Computed values

r2SCAN+rVV10 gives the reaction Si-H* + SiH4 → Si-SiH3* + H2 (ligand exchange on a hydrogen-ended surface) on 2×1-reconstructed Si(100) surface with each dimer atom capped by a single hydrogen atom (1.18 nm² supercell) (remark: its k-points omit Γ, so the gap may be too wide) a lowest unoccupied eigenvalue of the final-state slab (E_vac = 0, any gas-phase product removed) of -3.57 eV.
HSE06-D3(BJ)//r2SCAN+rVV10 gives the etch step (*O)Si(OH)3 + H2O(g) → *OH + Si(OH)4(g) (H2O breaking the last Si-O back bond; once the site has reacted with 2 H2O) on (101) surface of α-cristobalite SiO2 with a single-silanol density of 4.9 nm⁻² (1.63 nm² surface cell) a lowest unoccupied eigenvalue of the reacted slab, referenced to the vacuum level, with no gas-phase products present of -1.34 eV.
r2SCAN+rVV10 gives the reaction Br* + H* → HBr(g) (recombinative desorption) at the two atoms of one dimer (Ge-Br and Ge-H) on otherwise Cl-covered Si(001)-2×1 (2.36 nm² cell) (remark: its k-points omit Γ, so the gap may be too wide) a lowest unoccupied eigenvalue of the final-state slab (E_vac = 0, any gas-phase product removed) of -4.98 eV.
HSE06-D3(BJ)//r2SCAN+rVV10 gives the etch step (*Ge)2(*GeH)GeH + H2O(g) + NH3(g) → (*Ge)2(*GeH)Ge(OH) + H2(g) + NH3(g) (H2O replacing H, with NH3 as the proton's relay) on Ge(100)-2×1 with the dangling bond of every dimer atom saturated by one H (1.28 nm² surface cell) (remark: its k-points omit Γ, so the gap may be too wide) a lowest unoccupied eigenvalue of the reacted slab, referenced to the vacuum level, with no gas-phase products present of -3.40 eV.